Simulation summary

At the r2SCAN level, Sn2Cu2Ca (C2/m, No. 12) shows a formation energy of -0.3 eV per atom.
At the r²SCAN+rVV10 level, AlTi2N (P63/mmc, No. 194) shows a formation energy of -1.3 eV per atom.